Computed values

## an isolated pair of neutral Na and K atoms, lowest electronic state found, relative to the separate atoms
scalar-relativistic LDA results
remark: not checked against measurements
interaction energy at a separation of 2.6 Å: -0.337 eV
interaction energy at a separation of 2.8 Å: -0.558 eV

## F–Ru pair (neutral atoms, isolated), lowest state found, referenced to the free atoms
scalar-relativistic ωB97M-V results
remark: not checked against measurements
interaction energy at a separation of 1.1 Å: 27.19 eV
interaction energy at a separation of 1.2 Å: 14.64 eV
interaction energy at a separation of 1.3 Å: 6.547 eV
interaction energy at a separation of 1.4 Å: 1.600 eV
interaction energy at a separation of 1.5 Å: -1.297 eV
interaction energy at a separation of 1.6 Å: -2.912 eV